- La₃GaOS₅ (space group Pnma): r²SCAN ε$_∞$ (r2SCAN) 6.42
- copper zinc aluminum selenide (CuZn$_2$AlSe$_4$) (space group I$\bar{4}$2m): r²SCAN ε$_∞$ (r2SCAN) 6.71